DFT results

| formula | symmetry | experimental value | functional | crystal density [g/cm3] | decomposition energy ΔE_d (compound minus competing phases) [meV per atom] | cohesion energy [eV per atom] |
|---|---|---|---|---|---|---|
| KInSnS4 | #11 | KInSnS4 (hexagonal): density 3.249 g/cm³ (calculated from X-ray cell) | GGA-PBE | 3.43 | -24 | 3.39 |
| CuSi(OH)6 | #1 | - | r²SCAN+rVV10 | 3.33 | 57 | 4.26 |